1. initially bare Si(111), with adatoms and rest atoms (2×2), after adsorbing 10.4 F per nm², removal of one surface atom as SiF3(g), 1.53 nm² cell: HSE06//r²SCAN+rVV10 (remark: not checked against measurements; a rebuilt layer, which a real surface needn't reach; an upper bound) lowest-energy removal cost among the sites examined, any ligands taken off the surface 2.90 eV